[GGA-PBEsol] Ba5V5O14 (space group P-3m1), S substituting for V (site 2 of 3), 1 in 5: density of states within about 0.4 eV of the Fermi level = 0.277 states/eV per atom, spin polarisation near the Fermi level = 21.23 %, net spin moment of the cell = 3.527 μB, largest spin moment on one atom = 1.329 μB
[HSE] Sb6S2Te7 (space group C2/m), (100) surface, 8.3 Å film: ionization energy = 5.10 eV
[HSE] HfTi₂VO₈ (space group Immm, orthorhombic): computed band gap = 2.17 eV
[r²SCAN] Ga₂Al₃N₄P (space group I4̄m2, tetragonal), substitutional C on the N site (C_N) (next to 4 Al), on 1 of 20 sublattice sites: lattice constant a = 3.264 Å, lattice constant c = 23.03 Å, mean distance from the doped site to its 4 nearest neighbours = 1.925 Å, change in volume per atom = 0.473 %
[HSE] lead hafnium oxide(110) (space group C2/m, monoclinic), slab thickness = 11.2 Å: electron affinity = 1.99 eV
[r²SCAN] TiPd₂In(101̄0) (space group P6₃/mmc, hexagonal), slab thickness = 7.6 Å: work function = 4.44 eV
[MS-B86bl] ZrTiSn (space group P6̄2m, hexagonal): density of states within about 0.4 eV of the Fermi level = 0.741 states/eV per atom
[r²SCAN] anti-CdI2-type dititanium monoxide (space group P3̄m1, trigonal), substitutional N on the O site (N_O), on 1 of 9 sublattice sites: density of states within about 0.4 eV of the Fermi level = 0.362 states/eV per atom
[r2SCAN+D3(BJ)] Pt4S6SeTe (space group P3m1): lattice constant a = 3.630 Å, lattice constant c = 20.50 Å
[optPBE-vdW] HfFe5B2 (space group Immm), Ni substituting for Fe (9-fold site), 1 in 15: density of states within about 0.4 eV of the Fermi level = 0.727 states/eV per atom, spin polarisation near the Fermi level = -24.13 %, net spin moment of the cell = 25.33 μB, largest spin moment on one atom = 1.938 μB
[HSE] ZrTiNbN₃(010) (space group C2/c, monoclinic), slab thickness = 14.0 Å: computed band gap = 0.00 eV
[r²SCAN] Ba6Mg2In (space group Fmmm), (100) surface, 9.1 Å film: work function = 2.50 eV
[PBEsol+DMFT] Fe₆Co(001) (space group I4/mmm, tetragonal), slab thickness = 9.8 Å: computed band gap = 0.00 eV
[HSE] Y2RhSi2 (space group C2/m), neutral Rh vacancy, 30-atom cell, from the pure elements (remark: doubtful: it includes the strain energy of another functional's geometry): defect formation energy = 3.23 eV
[TASK] CoCu6Al (space group R-3m), Au substituting for Co, 1 in 4: density of states within about 0.4 eV of the Fermi level = 0.330 states/eV per atom, spin polarisation near the Fermi level = -19.06 %, net spin moment of the cell = 6.043 μB, largest spin moment on one atom = 2.023 μB
[mBJ] zinc-blende beryllium selenide (space group F4̄3m, cubic), substitutional Bi on the Se site (Bi_Se), on 1 of 27 sublattice sites: net spin moment of the cell = 1 μB, largest spin moment on one atom = 0.459 μB